formula, space group, case, method, remark, orientationally averaged effective hole mass (harmonic average) [m0]
HfTe2I2, -, sheet, DFT-r2SCAN, -, 1.961
AgScO2, I41/amd, -, DFT-r2SCAN, -, 1.269
Sc2InN3, P-3m1, at 1.5 GPa, DFT-PBEsol, -, 0.406
GaS, -, "sheet, +4.5% biaxial strain in its plane", DFT-PBE, doubtful, 1.740